## ReO3-type TiF3, Zr_Ti center, substitution level 1/8
r²SCAN+rVV10 results
remark: doubtful: the run may have ended in a false, metastable or unconverged electronic or spin state
DOS near EF (about ±0.4 eV): 0.487 states/eV per atom
degree of spin polarisation around EF: 99.92 %

## Y2Ir3PdGa4 in C222, No. 21, Ru_Ir center (4-fold site), substitution level 1/9
mBEEF results
remark: doubtful: it includes the strain energy of another functional's geometry
substitution energy: 0.5 eV

## Y2CSe in R-3m
vdW-DF3-opt1 results
DOS near EF (about ±0.4 eV): 0.129 states/eV per atom

## ScZrIn in P63/mmc, (10-10) surface, 4.3 Å film
r²SCAN+D3(BJ)-ATM results
work function: 3.5 eV

## VPt3S2Se6 in Pm, No. 6, ultrathin sheet, 1L nanosheet
HSE12s results
calculated band gap: 1.0 eV

## Ba2LaTaO6 in R-3, Hf substituting for Ba, 25% Hf
HSE06 results
calculated widest band gap in the vicinity of the Fermi level: 3.709 eV
calculated energy of the lowest unoccupied state relative to the highest occupied state: 1.210 eV

## In2GeSiO7 in Cm, No. 8, Sn_In center, substitution level 1/6
SCAN+rVV10 results
remark: doubtful: it includes the strain energy of another functional's geometry
substitution energy: 1.7 eV

## SrHOCl in P63mc, No. 186, (11-20) facet, 8.2 Å thick film
PBEsol results
calculated band gap: 4.3 eV

## Ti3InN in Cmmm, neutral N interstitial, 30-atom cell
PBEsol results
DOS near EF (about ±0.4 eV): 0.650 states/eV per atom

## C11b Cr2Al, Lu_Cr center, substitution level 1/18
HSE06 results
substitution energy: 2.0 eV

## MnBe3Se4 in P-43m, No. 215
HSE03 results
remark: not the ground state
largest local spin magnetic moment μ_spin: 4.426 Bohr magnetons

## Mg2SeTe in I-42d, No. 122, (110) facet, 17.5 Å thick film
r²SCAN+D4 results
EA: 3.1 eV

## InAlGaP2As in C2
PET-OMAD-S (machine-learned potential) results
GH: 34.25 GPa
Hill-averaged Young's modulus: 88.42 GPa
ω_max(Γ) of the simulation cell: 399.2 cm-1
ΔH_mix relative to InAl2P2As (Imm2) and InGa2P2As (Imm2): 1.897 meV per atom
ν (Hill average): 0.291
empirical Vickers hardness estimate: 5.172 GPa

## Cu3Au-type MnPt3, Ir_Pt center, doped with 4.17% iridium
PBEsol+DMFT results
largest local d moment surviving at long times in the paramagnet: 3.872 Bohr magnetons
highest instantaneous on-site magnetic moment of the d electrons: 3.989 Bohr magnetons

## Cs4RuO4 in I4/m, No. 87, (100) facet, 12.8 Å thick film
HISS results
remark: not the ground state
ionization potential (IP): 3.1 eV

## PbCuF4 in C2/m, No. 12, (100) facet, 11.7 Å thick film
optPBE-vdW results
ionization potential (IP): 6.7 eV

## Zr8Bi in I4/mmm, neutral Bi interstitial, 27-atom cell
TASK results
DOS near EF (about ±0.4 eV): 0.905 states/eV per atom

## Sc4AuGa3 in P4/mmm, No. 123
r²SCAN results
cell parameter a: 3.364 Å
unit-cell parameter c: 13.35 Å

## Sc2TeSe in R-3m, (10-10) surface, 11.4 Å film
r²SCAN+D3(BJ) results
work function: 3.7 eV

## Cd2GeSe4 in I-42m, No. 121
HSE06 results
cell parameter a: 6.185 Å
unit-cell parameter c: 10.63 Å

## Au3Cu3Ga in P63/m, No. 176, (0001) facet, 6.7 Å thick film
r²SCAN results
DOS near EF (about ±0.2 eV): 0.388 states/eV per atom

## Sr2CuP2O8 in C2/m, No. 12, O_i⁰ center, 26-atom supercell
HSEsol results
remark: not the ground state; doubtful
calculated widest band gap in the vicinity of the Fermi level: 3.336 eV

## Ni6In2N in Fm-3m, No. 225, (111) facet, 8.7 Å thick film
PBEsol results
DOS near EF (about ±0.2 eV): 0.744 states/eV per atom

## FePt5Ni6 in Immm, No. 71
r²SCAN results
DOS near EF (about ±0.4 eV): 0.972 states/eV per atom
degree of spin polarisation around EF: -59.45 %
largest local spin magnetic moment μ_spin: 3.330 Bohr magnetons